Compound  Symmetry  Theory  Relative change in magnetic moment per unit volumetric strain, (dM/M)/(dV/V)  Bulk modulus (K) [GPa]
MgYLa6  P4/mmm  r²SCAN  2.64  25.2